{"compound": "HfO2(001) (monoclinic, aminated, 3.8 bridging NH2 + 3.8 bridging OH per nm²)", "system": "surface Hf atom (bonded to 5 O and N, and to F of the adsorbate; 1.2 Å below the adsorbate-free surface's top heavy atom) beside reacted HF (split into F (on Hf) and H (on N)), at a coverage of 0.95/nm²", "method": "HSE06 ΔSCF on r2SCAN+rVV10 geometries", "remark": "its lab check passed, but had no case like this; the surface is metastable, as it has a lower form; other products may be lower; less sure for a transition metal in a compound", "core-level Hf 4f7/2 binding-energy shift (relative to the substrate's own line) [eV]": 0.08}